When dicobalt hexacarbonyl tert-butylacetylene adsorbed on a full inhibitor layer of butanethiol (bound by BuSH → C4H9S* + ½ H2; 5.6 per nm²), less one molecule per cell, on bare TiN(100) (1.78 nm² cell) is calculated with r²SCAN+rVV10 (remark: its electronic state is in doubt; the reference layer relaxed to a lower form), the nearest-neighbor distance from the molecule's O to inhibitor H is 2.48 Å, the precursor Co height above the top non-hydrogen atom of the undisturbed layer is 2.2 Å and the Bader charge of the adsorbate is -0.03 e.

We ran transition-state theory on HSE06-D3(BJ)//r²SCAN+rVV10 on the reaction C3H3N2* + H* → imidazole at a full inhibitor layer of imidazole (bound by imidazole + OH* → C3H3N2* + H2O; 3.3 per nm²) on amorphous HfO₂ surface bearing 6.7 OH groups per nm² (slab cell with a surface area of 1.19 nm²) (remark: r2SCAN+rVV10 missed its lab check on layers' densities and losses; one patch of a glass that a learned potential made) and found that its common logarithm of the forward-reaction rate coefficient in s⁻¹ at 250 °C is 11.6.

When the reaction HfCl4 → HfCl3* + Cl* at a full inhibitor layer of butanethiol (bound by BuSH → C4H9S* + ½ H2; 5.7 per nm²), less one molecule per cell, on Ru(0001), with a quarter layer of O in hcp hollows (2×2) (1.76 nm² cell, gas at 10 Pa) is calculated with transition-state theory on rev-vdW-DF2//r²SCAN+rVV10 (remark: not checked against measurements; from a constrained structure, not a true saddle; the inhibitors move aside, over an unknown barrier; the product can fall back, so it assumes a further step that takes 1 s; the reference layer relaxed to a lower form; the top may be a constrained point on the way into the layer; with estimated vibrations), the log10 of net reaction events per site per second at 150 °C, disregarding competing reactions is -10.6, the log10 of net reaction events per site per second at 250 °C, disregarding competing reactions is -11.1 and the log10 of net reaction events per site per second at 350 °C, disregarding competing reactions is -11.4.

When the reaction [C4H9S]* + Ru(EtCp)2 → EtCp* + [C4H9S]Ru(EtCp) (Ru(EtCp)2 = bis(ethylcyclopentadienyl)ruthenium) at a full inhibitor layer of butanethiol (bound by BuSH → C4H9S* + ½ H2; 5.9 per nm²), less one molecule per cell, on bare Cu(100) (1.01 nm² cell, gas at 10 Pa) is calculated with transition-state theory on rev-vdW-DF2//r²SCAN+rVV10 (remark: not checked against measurements; a higher saddle may lie on the way; an inhibitor lifts off the surface, over an unknown barrier; crowded by its periodic images; from a constrained structure, not a true saddle; includes a rearrangement of the surface; the reference layer relaxed to a lower form; the top may be a constrained point on the way into the layer; with estimated vibrations), the lg(k/s⁻¹) for the reaction starting from the adsorbed state, 250 °C is -18.3.

When the reaction [C4H9S]* + AlEt3 → Et* + [C4H9S]AlEt2 (AlEt3 = triethylaluminium) at a full inhibitor layer of butanethiol (bound by BuSH → C4H9S* + ½ H2; 6.1 per nm²), less one molecule per cell, on bare (110) face of tungsten (surface cell area 1.48 nm², p = 10 Pa) is calculated with transition-state theory on r²SCAN+rVV10 (remark: not checked against measurements; from a constrained structure, not a true saddle; the reference layer relaxed to a lower form; with estimated vibrations), the log10(ν / s⁻¹) of the reaction out of the adsorbed state at 250 °C is 10.1 and the lg(k/s⁻¹) for the reaction starting from the adsorbed state, 250 °C is 0.4.

We ran ωB97M-V//r²SCAN+rVV10 on the reaction Ru(tmm)(CO)3 → Ru(tmm)(CO)2* + CO (Ru(tmm)(CO)3 = tricarbonyl(trimethylenemethane)ruthenium) on low-cristobalite SiO₂(101) carrying 4.9 surface-bound NH₂ species per nm² (slab cell with a surface area of 1.63 nm²) (remark: r2SCAN+rVV10 missed its lab check on barriers; a lower path may exist; the slab has a lower form; the surface is metastable, as it has a lower form) and found that its reaction barrier from the adsorbed state is 1.53 eV and its E_TS relative to the separated reactants is 0.93 eV.